Simulation summary

Crystal, Space group, System, Method, Result
Ti6RuBi, Pm-3, at 6 GPa, HSE06, density of states within about 0.2 eV of the Fermi level 0.611 states/eV per atom
Pt4S, "P-42_1c, no. 114", at 2.5 gigapascals, rMS-RPBEl, density of states within about 0.2 eV of the Fermi level 0.485 states/eV per atom
TaZrHfTe6, "P3m1, no. 156", -, LDA, density of states within about 0.2 eV of the Fermi level 0.472 states/eV per atom
PdRhMg4Ge2, "P-6m2, no. 187", -, SG4, density of states within about 0.2 eV of the Fermi level 0.185 states/eV per atom
Nb5Se4, I4/m, +1.5% shear strain between [001] and [100], HSE06, density of states within about 0.2 eV of the Fermi level 0.402 states/eV per atom
Al5W2Ti, "P4/mmm, no. 123", -, HSE06, density of states within about 0.2 eV of the Fermi level 0.311 states/eV per atom
BaAg2VTeS2Se, P1, on the lattice of BaAg2HfTeS2Se, LDA, density of states within about 0.2 eV of the Fermi level 0.430 states/eV per atom; spin polarisation near the Fermi level 99.71 %; largest spin moment on one atom 1.106 μB
HfZrCo2Au2Zn2, P-4m2, -, TM, density of states within about 0.2 eV of the Fermi level 0.450 states/eV per atom; spin polarisation near the Fermi level 8.75 %; largest spin moment on one atom 1.488 μB
ZrNi2Si2, I4/mmm, +2.25% shear strain between [100] and [001], r²SCAN+rVV10, density of states within about 0.2 eV of the Fermi level 0.547 states/eV per atom; energy relative to the unstrained cell 2.288 meV/atom; shear stress 2.415 GPa
MoTa2Ge2Si4, "C2, no. 5", at 3 gigapascals, PBEsol, density of states within about 0.2 eV of the Fermi level 0.324 states/eV per atom
Pd3Hf5, "P4/mmm, no. 123", -, LDA, density of states within about 0.2 eV of the Fermi level 0.823 states/eV per atom
TaS2, "Fmm2, no. 42", -, vdW-DF-cx, density of states within about 0.2 eV of the Fermi level 0.779 states/eV per atom; mean Fermi velocity 2.649 10⁵ m/s